Calculated properties

At the GGA-PBE level, a (100)-oriented V3B2 surface (P4/mbm) (t_film = 8.6 Å) shows an average nearest-neighbor distance ⟨dNN⟩ of 2.035 Å, a film thickness (nucleus to nucleus) of 7.469 Å and a smallest interatomic separation of 1.727 Å.

According to GGA-PBEsol, a (100)-oriented TiZr surface (Pmmn) (t_film = 9.2 Å) has an average nearest-neighbor distance ⟨dNN⟩ of 2.837 Å, a film thickness (nucleus to nucleus) of 7.744 Å and a smallest interatomic separation of 2.794 Å.

According to GGA-PBEsol, the (10-10) surface of MnBi (P63/mmc) (3.7 Å film) has an average nearest-neighbor distance ⟨dNN⟩ of 2.753 Å, a film thickness (nucleus to nucleus) of 2.132 Å and a smallest interatomic separation of 2.753 Å.

According to GGA-PBEsol, a (001)-oriented MnP-type nickel monosilicide surface (t_film = 8.3 Å) has an average nearest-neighbor distance ⟨dNN⟩ of 2.251 Å, a film thickness (nucleus to nucleus) of 6.749 Å and a smallest interatomic separation of 2.213 Å.

According to GGA-PBEsol, a (11-20)-oriented α-germanium telluride surface (t_film = 16.6 Å) has an average nearest-neighbor distance ⟨dNN⟩ of 2.791 Å, a film thickness (nucleus to nucleus) of 14.77 Å and a smallest interatomic separation of 2.772 Å.

According to GGA-PBEsol, a (100)-oriented In4AlP4Sb surface (I-4) (t_film = 18.7 Å) has an average nearest-neighbor distance ⟨dNN⟩ of 2.491 Å, a film thickness (nucleus to nucleus) of 17.93 Å and a smallest interatomic separation of 2.269 Å.

At the GGA-PBE level, a (001)-oriented FeB-type titanium monosilicide surface (t_film = 7.5 Å) shows an average nearest-neighbor distance ⟨dNN⟩ of 2.464 Å, a film thickness (nucleus to nucleus) of 6.640 Å and a smallest interatomic separation of 2.375 Å.

According to GGA-PBE, the (11-20) surface of SrZnAlSi2 (P3m1) (4.2 Å film) has an average nearest-neighbor distance ⟨dNN⟩ of 2.589 Å, a film thickness (nucleus to nucleus) of 2.393 Å and a smallest interatomic separation of 2.428 Å.

At the PBE+D3(BJ) level, a sheet of WMoSe4 (C2/m) (number of layers: 3) shows an average nearest-neighbor distance ⟨dNN⟩ of 2.530 Å, a thickness t measured between outermost atomic centres of 16.15 Å and a mean interlayer spacing ⟨d⟩ of 6.392 Å.

At the r²SCAN level, a (11-20)-oriented alpha-silver gallium oxide surface (t_film = 6.0 Å) shows an average nearest-neighbor distance ⟨dNN⟩ of 1.933 Å, a film thickness (nucleus to nucleus) of 4.647 Å and a smallest interatomic separation of 1.838 Å.

At the GGA-PBE level, a (001)-oriented magnesium oxide surface (t_film = 6.4 Å) shows an average nearest-neighbor distance ⟨dNN⟩ of 2.113 Å, a film thickness (nucleus to nucleus) of 4.303 Å and a smallest interatomic separation of 2.102 Å.

At the GGA-PBEsol level, a (10-10)-oriented Li4SrP2 surface (R-3m) (t_film = 3.7 Å) shows an average nearest-neighbor distance ⟨dNN⟩ of 2.428 Å, a film thickness (nucleus to nucleus) of 5.000 Å and a smallest interatomic separation of 2.248 Å.

At the GGA-PBE level, a (001)-oriented pyrite-type palladium diselenide surface (t_film = 6.2 Å) shows an average nearest-neighbor distance ⟨dNN⟩ of 2.489 Å, a film thickness (nucleus to nucleus) of 4.836 Å and a smallest interatomic separation of 2.459 Å.

At the r²SCAN level, a (010)-oriented RuPdGe2 surface (Pmn21) (t_film = 11.6 Å) shows an average nearest-neighbor distance ⟨dNN⟩ of 2.486 Å, a film thickness (nucleus to nucleus) of 10.67 Å and a smallest interatomic separation of 2.475 Å.

At the GGA-PBEsol level, the (010) surface of HfTiO4 (Pc) (10.5 Å film) shows an average nearest-neighbor distance ⟨dNN⟩ of 1.895 Å, a film thickness (nucleus to nucleus) of 9.554 Å and a smallest interatomic separation of 1.824 Å.

According to r²SCAN+rVV10, a sheet of rucklidgeite (PbBi2Te4) (R-3m) (number of layers: 2) has an average nearest-neighbor distance ⟨dNN⟩ of 3.133 Å, a thickness t measured between outermost atomic centres of 25.67 Å and a mean interlayer spacing ⟨d⟩ of 14.33 Å.